{"compound": "Mg3VO4", "space_group": "P2/c", "system": "-3.6% biaxial strain in the (100) plane", "method": "PBEsol", "lowest optical-branch frequency at the BZ center (negative for an imaginary mode) [cm^-1]": 121.7}
{"compound": "Nb", "space_group": "Fddd", "method": "EAM (force field)", "lowest optical-branch frequency at the BZ center (negative for an imaginary mode) [cm^-1]": 108.6}
{"compound": "Hf2CrIn", "space_group": "P4/mmm", "system": "+2.4% uniaxial strain along [100], other dimensions held", "method": "r2SCAN", "remark": "doubtful: differences from other cells or methods may come from unequal k-meshes, smearings or other settings", "lowest optical-branch frequency at the BZ center (negative for an imaginary mode) [cm^-1]": 79.55}
{"compound": "BSiPN4", "space_group": "R3", "system": "+1.5% biaxial strain in the (10-10) plane", "method": "r2SCAN", "lowest optical-branch frequency at the BZ center (negative for an imaginary mode) [cm^-1]": 220.8, "average electronic part of the relative permittivity": 3.577, "static refractive index n(0) averaged over directions": 1.891}
{"compound": "BaMgAg2V2O8", "space_group": "P-3", "system": "+2.25% uniaxial strain along [1-100], other dimensions held", "method": "PBEsol", "lowest optical-branch frequency at the BZ center (negative for an imaginary mode) [cm^-1]": 20.20}
{"compound": "FeB2", "space_group": "Pnma", "system": "at 20 GPa", "method": "r2SCAN", "lowest optical-branch frequency at the BZ center (negative for an imaginary mode) [cm^-1]": 275.4, "direction-averaged lattice contribution to the thermal conductivity at 300 K [W/mK]": 75.02, "mean phonon thermal conductivity κph at 300 K, excluding phonon-isotope scattering [W/mK]": 78.81}
{"compound": "YCu4Zn2", "space_group": "I4/mmm", "system": "+1.5% biaxial strain in the (001) plane", "method": "PBEsol", "lowest optical-branch frequency at the BZ center (negative for an imaginary mode) [cm^-1]": 96.61}
{"compound": "NiSnO3", "space_group": "R-3", "system": "-2.25% uniaxial strain along [11-20], other dimensions held", "method": "r2SCAN", "lowest optical-branch frequency at the BZ center (negative for an imaginary mode) [cm^-1]": 150.5}
{"compound": "TaTi3Mo4", "space_group": "Pmmm", "method": "PBEsol", "lowest optical-branch frequency at the BZ center (negative for an imaginary mode) [cm^-1]": 76.96, "electron-phonon coupling strength λ": 1.399, "electron MFP at 300 K [nm]": 2.087}
{"compound": "LuCoC2", "space_group": "Amm2", "method": "PET-OMat-S (machine-learned potential)", "lowest optical-branch frequency at the BZ center (negative for an imaginary mode) [cm^-1]": 170.3}
{"compound": "PbBrI", "space_group": "R-3m", "system": "+2% biaxial strain in the (0001) plane", "method": "HSE06+D3", "lowest optical-branch frequency at the BZ center (negative for an imaginary mode) [cm^-1]": 11.20}
{"compound": "BaMg2SeS2", "space_group": "Immm", "system": "-1.5% uniaxial strain along [001]", "method": "r2SCAN", "lowest optical-branch frequency at the BZ center (negative for an imaginary mode) [cm^-1]": 53.84, "average electronic part of the relative permittivity": 4.833, "static refractive index n(0) averaged over directions": 2.198}